Ba$_{6}$Pb$_{10}$Zr$_{5}$O$_{16}$S$_{10}$ (space group No. 139) | r²SCAN | formation energy per atom: -2.31 eV atom⁻¹
U$_{4}$PdGa$_{12}$ (space group No. 229) | r²SCAN | formation energy per atom: -0.48 eV atom⁻¹
MgGa$_{2}$Te$_{2}$ (space group No. 141) | r2SCAN+rVV10 | formation energy per atom: -0.53 eV atom⁻¹
Hf$_{2}$Al$_{4}$C$_{5}$ (space group No. 166) | r²SCAN | formation energy per atom: -0.52 eV atom⁻¹
Sc$_{2}$Nb$_{2}$C$_{3}$ (space group No. 123) | r²SCAN | formation energy per atom: -0.61 eV atom⁻¹
Mg6SnO3 (space group P-3m1) | r²SCAN | formation energy per atom: -1.65 eV atom⁻¹
Al$_{4}$Si$_{4}$C$_{7}$ (space group No. 166) | r²SCAN | formation energy per atom: -0.19 eV atom⁻¹
Li$_{3}$Ag$_{3}$PbBr$_{8}$ (space group No. 166) | r2SCAN+rVV10 | formation energy per atom: -1.04 eV atom⁻¹
ThTe$_{2}$ (space group No. 166) | HSE06+D3 | formation energy per atom: -1.26 eV atom⁻¹
Hf$_{2}$Nb (space group No. 164) | r²SCAN | formation energy per atom: 0.12 eV atom⁻¹
BaAg2Te2 (space group Pnma) | r2SCAN+rVV10 | formation energy per atom: -0.92 eV atom⁻¹
LaY$_{2}$Zr$_{6}$N$_{9}$ (space group No. 139) | r²SCAN | formation energy per atom: -1.81 eV atom⁻¹
Zr$_{4}$N$_{3}$Cl$_{2}$ (space group No. 164) | r2SCAN+D4 | formation energy per atom: -2.00 eV atom⁻¹
BiIrS (space group P213) | r²SCAN | formation energy per atom: -0.34 eV atom⁻¹
Ti$_{7}$NbN$_{8}$ (space group No. 225) | r²SCAN | formation energy per atom: -1.85 eV atom⁻¹
AlV(BO$_{3}$)$_{2}$ (space group No. 148) | r2SCAN+U | formation energy per atom: -2.84 eV atom⁻¹
ordered CsGe$_{0.75}$Si$_{0.25}$ (space group No. 218) | r²SCAN | formation energy per atom: -0.28 eV atom⁻¹
TiV$_{2}$Si (space group No. 40) | r²SCAN | formation energy per atom: -0.46 eV atom⁻¹
Y$_{2}$AlTeSeBr$_{3}$Cl$_{2}$ (space group No. 15) | r²SCAN | formation energy per atom: -1.90 eV atom⁻¹
BaCaInSbO$_{6}$ (space group No. 4) | HSE06 | formation energy per atom: -2.17 eV atom⁻¹
Hf4Ni3CuSn4 (space group P-43m) | r²SCAN | formation energy per atom: -0.58 eV atom⁻¹
BaCu$_{4}$Al$_{4}$ (space group No. 139) | r²SCAN | formation energy per atom: -0.19 eV atom⁻¹
LiC (space group No. 63) | r²SCAN | formation energy per atom: 0.07 eV atom⁻¹; vs lab value: Li2C2 (Immm): formation enthalpy = -13.9 kcal/mol
BiSe (space group No. 12) | HSE06+D3 | formation energy per atom: -0.11 eV atom⁻¹; vs lab value: BiSe (P-3m1): formation enthalpy = -48.1 kJ/mol (298.15 K, direct synthesis calorimetry)